Simulation summary

Q: What does rVV10 give for Bi4SeTe5 (R-3m) (+0.8% uniaxial strain along [1-100]) (remark: without LO-TO splitting)?
A: The top optical phonon is 138 cm⁻¹.

Task: estimate the rVV10 result for GaI₆In (C2) (cell parameters taken from InGaAt₆) (remark: without LO-TO splitting).
Answer: top optical phonon 155 cm⁻¹